{"formula": "a-(Si0.55Zr0.25Ti0.2)O2", "xc": "r2SCAN+rVV10", "remark": "a learned potential made the glass; this method failed its lab check; its conductivities tend to be low", "κ_AF at 300 K [W m-1 K-1]": 0.823, "thermal diffusivity at 300 K [mm²/s]": 0.407}
{"formula": "a-Ti11.1Si10.4Nb10.1O68.4", "xc": "r2SCAN+rVV10", "remark": "a learned potential made the glass; this method failed its lab check; its conductivities tend to be low", "κ_AF at 300 K [W m-1 K-1]": 0.794, "thermal diffusivity at 300 K [mm²/s]": 0.398}
{"formula": "amorphous Hf49Sc35La16 oxide", "xc": "r2SCAN+rVV10", "remark": "a learned potential made the glass; this method failed its lab check; its conductivities tend to be low", "κ_AF at 300 K [W m-1 K-1]": 0.821, "thermal diffusivity at 300 K [mm²/s]": 0.333}
{"formula": "amorphous Zn74Mg15Ge11 oxide", "xc": "r2SCAN+rVV10", "remark": "a learned potential made the glass; this method failed its lab check; its conductivities tend to be low", "κ_AF at 300 K [W m-1 K-1]": 0.751, "thermal diffusivity at 300 K [mm²/s]": 0.282}
{"formula": "a-Ti20.1Al15.8O64", "xc": "r2SCAN+rVV10", "remark": "a learned potential made the glass; this method failed its lab check; its conductivities tend to be low", "κ_AF at 300 K [W m-1 K-1]": 1.31, "thermal diffusivity at 300 K [mm²/s]": 0.506}
{"formula": "amorphous W-doped HfO2 (17 cation % W)", "xc": "r2SCAN+rVV10", "remark": "a learned potential made the glass; this method failed its lab check; its conductivities tend to be low", "κ_AF at 300 K [W m-1 K-1]": 0.703, "thermal diffusivity at 300 K [mm²/s]": 0.302}
{"formula": "amorphous germanium-tellurium-selenium-sulfur (20 at.% Ge, 50 at.% Te, 25 at.% Se and 5 at.% S)", "xc": "r2SCAN+rVV10", "remark": "a learned potential made the glass; this method failed its lab check; its conductivities tend to be low", "κ_AF at 300 K [W m-1 K-1]": 0.123, "thermal diffusivity at 300 K [mm²/s]": 0.104}
{"formula": "a-Nb12.8Ta8.9Ti8O70.3", "xc": "r2SCAN+rVV10", "remark": "a learned potential made the glass; this method failed its lab check; its conductivities tend to be low", "κ_AF at 300 K [W m-1 K-1]": 0.763, "thermal diffusivity at 300 K [mm²/s]": 0.346}
{"formula": "amorphous Sn74Zn17Ge9 oxide", "xc": "r2SCAN+rVV10", "remark": "a learned potential made the glass; this method failed its lab check; its conductivities tend to be low", "κ_AF at 300 K [W m-1 K-1]": 0.777, "thermal diffusivity at 300 K [mm²/s]": 0.315}
{"formula": "a-Si23.2Zr9.5Sr6.6Mg2.1O26.9N31.6", "xc": "r2SCAN+rVV10", "remark": "a learned potential made the glass; this method failed its lab check; its conductivities tend to be low", "κ_AF at 300 K [W m-1 K-1]": 0.798, "thermal diffusivity at 300 K [mm²/s]": 0.388}
{"formula": "a-Si21.6Mg17.6O60.8", "xc": "r2SCAN+rVV10", "remark": "a learned potential made the glass; this method failed its lab check; its conductivities tend to be low", "κ_AF at 300 K [W m-1 K-1]": 1.04, "thermal diffusivity at 300 K [mm²/s]": 0.487}
{"formula": "a-Si26.5Al11.4O45.9N16.1", "xc": "r2SCAN+rVV10", "remark": "a learned potential made the glass; this method failed its lab check; its conductivities tend to be low", "κ_AF at 300 K [W m-1 K-1]": 1.09, "thermal diffusivity at 300 K [mm²/s]": 0.541}
{"formula": "a-Ti21.4Bi14.3O64.3", "xc": "r2SCAN+rVV10", "remark": "a learned potential made the glass; this method failed its lab check; its conductivities tend to be low", "κ_AF at 300 K [W m-1 K-1]": 0.802, "thermal diffusivity at 300 K [mm²/s]": 0.340}
{"formula": "a-Hf17.5Si8Lu4.9Al4.5O65.1", "xc": "r2SCAN+rVV10", "remark": "a learned potential made the glass; this method failed its lab check; its conductivities tend to be low", "κ_AF at 300 K [W m-1 K-1]": 0.684, "thermal diffusivity at 300 K [mm²/s]": 0.294}
{"formula": "amorphous germanium-tellurium-selenium (44 at.% Ge, 18 at.% Te and 38 at.% Se)", "xc": "r2SCAN+rVV10", "remark": "a learned potential made the glass; this method failed its lab check; its conductivities tend to be low", "κ_AF at 300 K [W m-1 K-1]": 0.169, "thermal diffusivity at 300 K [mm²/s]": 0.123}
{"formula": "amorphous silicon-arsenic-antimony-selenium (9 at.% Si, 21 at.% As, 40 at.% Sb and 30 at.% Se)", "xc": "r2SCAN+rVV10", "remark": "a learned potential made the glass; this method failed its lab check; its conductivities tend to be low", "κ_AF at 300 K [W m-1 K-1]": 0.145, "thermal diffusivity at 300 K [mm²/s]": 0.110}
{"formula": "amorphous germanium-arsenic-tellurium-selenium (13 at.% Ge, 42 at.% As, 25 at.% Te and 20 at.% Se)", "xc": "r2SCAN+rVV10", "remark": "a learned potential made the glass; this method failed its lab check; its conductivities tend to be low", "κ_AF at 300 K [W m-1 K-1]": 0.144, "thermal diffusivity at 300 K [mm²/s]": 0.109}
{"formula": "a-ZTO (Sn:Zn = 67:33)", "xc": "r2SCAN+rVV10", "remark": "a learned potential made the glass; this method failed its lab check; its conductivities tend to be low", "κ_AF at 300 K [W m-1 K-1]": 0.792, "thermal diffusivity at 300 K [mm²/s]": 0.314}
{"formula": "amorphous germanium-arsenic-tellurium-selenium (25 at.% Ge, 17 at.% As, 14 at.% Te and 44 at.% Se)", "xc": "r2SCAN+rVV10", "remark": "a learned potential made the glass; this method failed its lab check; its conductivities tend to be low", "κ_AF at 300 K [W m-1 K-1]": 0.144, "thermal diffusivity at 300 K [mm²/s]": 0.112}
{"formula": "amorphous Al42Y33Hf25 oxide", "xc": "r2SCAN+rVV10", "remark": "a learned potential made the glass; this method failed its lab check; its conductivities tend to be low", "κ_AF at 300 K [W m-1 K-1]": 0.886, "thermal diffusivity at 300 K [mm²/s]": 0.363}
{"formula": "amorphous La67Mg23Hf10 oxide", "xc": "r2SCAN+rVV10", "remark": "a learned potential made the glass; this method failed its lab check; its conductivities tend to be low", "κ_AF at 300 K [W m-1 K-1]": 0.776, "thermal diffusivity at 300 K [mm²/s]": 0.349}
{"formula": "a-Ti25.5Al9.4O65.1", "xc": "r2SCAN+rVV10", "remark": "a learned potential made the glass; this method failed its lab check; its conductivities tend to be low", "κ_AF at 300 K [W m-1 K-1]": 1.30, "thermal diffusivity at 300 K [mm²/s]": 0.490}
{"formula": "amorphous Si72Y21Al7 oxynitride with 72% N", "xc": "r2SCAN+rVV10", "remark": "a learned potential made the glass; this method failed its lab check; its conductivities tend to be low", "κ_AF at 300 K [W m-1 K-1]": 0.984, "thermal diffusivity at 300 K [mm²/s]": 0.472}
{"formula": "amorphous Al50Sr32Ti18 oxide", "xc": "r2SCAN+rVV10", "remark": "a learned potential made the glass; this method failed its lab check; its conductivities tend to be low", "κ_AF at 300 K [W m-1 K-1]": 0.831, "thermal diffusivity at 300 K [mm²/s]": 0.388}